First-principles data

formula & system & method & remark & result \\
\hline
decomposition of surface-bound HCOOH to surface-bound CHOH and O on Rh(211) with 2.8 coadsorbed CH$_2$CHCH$_2$ per nm² & 1.07 nm² cell & RPBE//rev-vdW-DF2 & the barrier may be too high, as the path starts above the reactants' lowest state; the layer rearranges into a higher form than its reference, and a lower one may exist & transition-state level on the energy profile, with the gas-phase reactant as zero 1.92 eV; TS energy shift, covered minus clean surface, gas-referenced 1.15 eV \\
the reaction Ni(CH2CHCH2)2* → Ni(CH2CHCH2)* + CH2CHCH2* on Ni-terminated δ-Ni2Si(100) (axes b < a < c) precovered with 4.8 I per nm² & 1.05 nm² cell & rev-vdW-DF2 & this method missed its lab check on clean surfaces' barriers; the layer rearranges into a higher form than its reference, and a lower one may exist; it binds differently on the clean surface & TS energy shift, covered minus clean surface, gas-referenced 1.95 eV \\